DFT results

At the GGA-PBEsol level, CuIn in P6/mmm shows a logarithmically averaged phonon energy ħω_log of 10.6 meV and an electron–phonon coupling constant times mean square phonon energy of 60 meV².

At the GGA-PBEsol level, LaIrAsO in P4/nmm shows a logarithmically averaged phonon energy ħω_log of 13.5 meV, an intrinsic London penetration depth of 75 nm, a coherence length ξ of the defect-free superconductor of 669 nm and an electron–phonon coupling constant times mean square phonon energy of 157 meV².

According to GGA-PBEsol, Ca₂Rh₃Ga in R3̄m has a logarithmically averaged phonon energy ħω_log of 13.5 meV, an intrinsic London penetration depth of 60 nm, a coherence length ξ of the defect-free superconductor of 3945 nm and an electron–phonon coupling constant times mean square phonon energy of 80 meV².

According to GGA-PBEsol, Rh₂BH in P6₃/mmc has a logarithmically averaged phonon energy ħω_log of 20.9 meV, an intrinsic London penetration depth of 42 nm, a coherence length ξ of the defect-free superconductor of 914 nm, a superconducting gap variation over the Fermi surface of 156 % and an electron–phonon coupling constant times mean square phonon energy of 533 meV².

At the GGA-PBEsol level, Hf2PS in P-6m2 shows a logarithmically averaged phonon energy ħω_log of 18.7 meV, an intrinsic London penetration depth of 62 nm, a coherence length ξ of the defect-free superconductor of 363 nm, a superconducting gap variation over the Fermi surface of 50 % and an electron–phonon coupling constant times mean square phonon energy of 279 meV².

According to GGA-PBEsol, ThTe in P6̄m2 has a logarithmically averaged phonon energy ħω_log of 8.4 meV and an electron–phonon coupling constant times mean square phonon energy of 26 meV².

At the GGA-PBEsol level, PaAs in Fm-3m shows a logarithmically averaged phonon energy ħω_log of 11.3 meV and an electron–phonon coupling constant times mean square phonon energy of 15 meV².

At the GGA-PBEsol level, Ba₂RhGe in Amm2 shows a logarithmically averaged phonon energy ħω_log of 6.8 meV, an intrinsic London penetration depth of 87 nm, a coherence length ξ of the defect-free superconductor of 128 nm, a superconducting gap variation over the Fermi surface of 48 % and an electron–phonon coupling constant times mean square phonon energy of 68 meV².

According to GGA-PBEsol, α-LiBi has a logarithmically averaged phonon energy ħω_log of 8.1 meV, an intrinsic London penetration depth of 29 nm, a coherence length ξ of the defect-free superconductor of 1160 nm, a superconducting gap variation over the Fermi surface of 39 % and an electron–phonon coupling constant times mean square phonon energy of 89 meV².

At the GGA-PBEsol level, RhPo₂ in Pa3̄ shows a logarithmically averaged phonon energy ħω_log of 9.0 meV, an intrinsic London penetration depth of 64 nm, a coherence length ξ of the defect-free superconductor of 133 nm, a superconducting gap variation over the Fermi surface of 88 % and an electron–phonon coupling constant times mean square phonon energy of 93 meV².

According to GGA-PBEsol, Ti₂Al₃ in Fdd2 has a logarithmically averaged phonon energy ħω_log of 22.5 meV and an electron–phonon coupling constant times mean square phonon energy of 175 meV².

According to GGA-PBEsol, LaCuSiH in P3m1 has a logarithmically averaged phonon energy ħω_log of 23.1 meV, an intrinsic London penetration depth of 58 nm, a coherence length ξ of the defect-free superconductor of 441 nm, a superconducting gap variation over the Fermi surface of 38 % and an electron–phonon coupling constant times mean square phonon energy of 1118 meV².

At the GGA-PBEsol level, MgAl₂ in Fd3̄m shows a logarithmically averaged phonon energy ħω_log of 20.3 meV, an intrinsic London penetration depth of 29 nm, a coherence length ξ of the defect-free superconductor of 1089 nm and an electron–phonon coupling constant times mean square phonon energy of 281 meV².

According to GGA-PBEsol, HgPb₂ in I4/mmm has a logarithmically averaged phonon energy ħω_log of 4.4 meV, an intrinsic London penetration depth of 36 nm, a coherence length ξ of the defect-free superconductor of 233 nm, a superconducting gap variation over the Fermi surface of 30 % and an electron–phonon coupling constant times mean square phonon energy of 33 meV².

According to r²SCAN, D019 YAl3 in P63/mmc has a logarithmically averaged phonon energy ħω_log of 22.9 meV and a twice the first moment of the Eliashberg function α²F(ω) in r2SCAN of 213 meV².

According to r²SCAN, Ti3B4 in Immm has a logarithmically averaged phonon energy ħω_log of 45.2 meV and a twice the first moment of the Eliashberg function α²F(ω) in r2SCAN of 631 meV².